First-principles data

Within r2SCAN meta-GGA, a Ga atom (bonded to 5 O; 3.39 Å from the defect) at interstitial H (charge -1; as H on metal; nearest metals Ga at 1.7 Å, Zn at 1.7 Å, Ga at 3.0 Å, In at 3.3 Å and Ga at 3.4 Å) in InGaZnO4 in the amorphous state (remark: not checked against measurements; a learned potential made the glass; the structure isn't a minimum in HSE06; usually not the lowest form at this charge; without the cell's charged background, about 0.2 eV higher per unit of positive charge; with the core hole its sign may differ) is found to have an initial-state Ga 1s binding-energy shift (relative to its element's mean in the defect-free film) of -0.06 eV and an initial-state Ga 1s binding-energy shift (relative to the same atom without the defect) of -0.18 eV.